Simulation summary

1. alpha-quartz SiO₂ [P3₂21], interstitial hydrogen atom, in its lowest form at each charge: DFT-HSE06 (remark: not checked against measurements) change in formation energy at a hydrostatic volume change of -1.5% (charge -1, Fermi level at the valence band top) 57 meV, change in formation energy at a hydrostatic volume change of +1.5% (charge -1, Fermi level at the valence band top) -62 meV, change in formation energy at -2% biaxial strain in the (001) plane (charge -1, Fermi level at the valence band top) 125 meV, change in formation energy at -1% strain under uniaxial stress along [100] in the most favourable orientation (charge -1, Fermi level at the valence band top) 10 meV, change in formation energy at +1% strain under uniaxial stress along [100] in the most favourable orientation (charge -1, Fermi level at the valence band top) -91 meV
2. the gas-phase reaction SeMe(NiPr2) → SeMe + NiPr2: PBE0-D3(BJ) (remark: not checked against measurements) bond dissociation enthalpy at 298 K 187.5 kJ/mol, reaction entropy at 298 K and 1 bar 184 J/(mol K)
3. individual Co adatom on Cu(100) at +1.5% (tensile) in-plane biaxial strain: r2SCAN+rVV10 (remark: this method missed its lab check on metal adatoms) adsorption energy from the free atom (negative if bound) -3.456 eV
4. Cu at the (21-31) twin boundary in hcp Ru, most stable site, one solute atom per 0.93 nm²: DFT-r2SCAN shortest Cu-Ru distance from the solute 2.40 Å, Bader charge of the Cu solute 0.02 e, Voronoi volume of the Cu solute 13.9 Å³
5. otherwise H-covered Si(001)-2×1, reaction Si3H8(g) → SiH(SiH3)2* + H* (dissociative adsorption; SiH(SiH3)2 goes to the Ge atom and H to the Si atom) at the two atoms of one dimer (bare Si and bare Ge), 2.36 nm² cell: transition-state theory on RPBE//r2SCAN+rVV10 (remark: r2SCAN+rVV10 missed its lab check on barriers) log10 of the rate of crossing the barrier in s⁻¹ (from the gas at 1 Torr, per free site, 400 °C) -2.9, log10 of the rate of crossing the barrier in s⁻¹ (from the gas at 1 Torr, per free site, 600 °C) -2.0, log10 of the rate of crossing the barrier in s⁻¹ (from the gas at 1 Torr, per free site, 800 °C) -1.4, log10 of the rate of crossing the barrier in s⁻¹ (from the gas at 1 Torr, per free site, 1000 °C) -1.0
6. gas-phase reaction Sr(tfac)2 → Sr(tfac) + tfac, tfac: trifluoroacetylacetonato: r2SCAN-D4//PBE0-D3(BJ) (remark: not checked against measurements) bond dissociation enthalpy at 298 K 502.2 kJ/mol
7. Ru(0001) surface covered by disordered RuO₂ with 3.8 OH/nm² (Ru native-oxide model), tricarbonyl(trimethylenemethane)ruthenium adsorbed on a full inhibitor layer of butanethiol (bound by BuSH + OH* → C4H9S* + H2O; 3.8 per nm²), less one molecule per cell,, 1.57 nm² cell: transition-state theory on rev-vdW-DF2//r2SCAN+rVV10 (remark: not checked against measurements; its electronic state is in doubt; one patch of a glass that a learned potential made; the reference layer relaxed to a lower form; with estimated vibrations) log10 of the rate constant of molecular desorption in s⁻¹ (150 °C) 12.9
8. Mo [Im3̄m], surface step with line direction [11̄1] on the (110) plane, unreconstructed, one layer high, from the vicinal (4 3 -1) surface with terraces 8.9 Å wide: DFT-PBEsol (remark: the same calculation in r2SCAN+rVV10 missed its lab check) step formation energy per period 450 meV, step formation energy per length 166.0 meV/Å